First-principles data

a bilayer of GaSe-type In2SSe (S-In-In-Se from the bottom) on InSe in AbbA CaaC stacking, sites lettered from the bottom, anions in capitals, strained to a common lattice by DFT (LDA) (remark: not checked against measurements) => relative energy with respect to AbbA BccB stacking 1.28 meV per unit cell, interlayer separation measured between the facing planes of atoms 2.825 Å, change in electrostatic potential from the bottom vacuum to the top vacuum 112.9 mV, interlayer shear mode frequency in the rigid-layer approximation 15.0 cm^-1, wavenumber of the rigid-layer breathing mode 25.5 cm^-1
a parallel bilayer of GaS in AbbA AbbA stacking, sites lettered from the bottom, anions in capitals by rev-vdW-DF2 (remark: not checked against measurements; sensitive to the choice of valence shells) => relative energy with respect to AbbA BccB stacking 62.60 meV per unit cell, interlayer separation measured between the facing planes of atoms 3.744 Å